DFT results

According to MGGAC, Y2IrNi intermetallic [No. 38] has a mean density of states in a window of roughly ±0.2 eV centred on EF of 0.618 states/eV per atom and a Fermi velocity averaged over the Fermi surface of 3.987 10⁵ m/s.
At the r2SCAN+SOC level, full-Heusler YPd2Sn shows a mean density of states in a window of roughly ±0.2 eV centred on EF of 0.473 states/eV per atom and a Fermi velocity averaged over the Fermi surface of 5.316 10⁵ m/s.
According to r2SCAN+SOC, a (101)-oriented surface of niobium boride (Nb3B2) [No. 127] (8.7 Å thick film) has a mean density of states in a window of roughly ±0.2 eV centred on EF of 0.537 states/eV per atom.
According to r²SCAN, a (010)-oriented film of Ti4In intermetallic (~8 Å thick ({001} of the parent tetragonal lattice), outermost In replaced by Tl) has a mean density of states in a window of roughly ±0.2 eV centred on EF of 0.842 states/eV per atom, a spin polarization near EF of 24.63 % and a maximum site-projected spin moment of 1.268 μ_B.